Computed values

According to r2SCAN+rVV10, a surface O atom (bonded to Si, and to W of the adsorbate; 0.4 Å below the adsorbate-free surface's top heavy atom; one of 3 alike) beside the adsorbed product of the step O-H* + (O)2WF4* → (O)3WF3* + HF (earlier: WF6 binds at O-H and loses F as HF, then the grafted group loses F as HF to another O-H) on amorphous SiO2 with 4.1 OH per nm² (coverage 0.69 per nm²) (remark: one small patch, and a learned potential made the glass; the surface is metastable, as it has a lower form; the product may have lower forms) has a bond length O-Si of 1.64 Å and a bond length O-W (to the adsorbate) of 1.90 Å.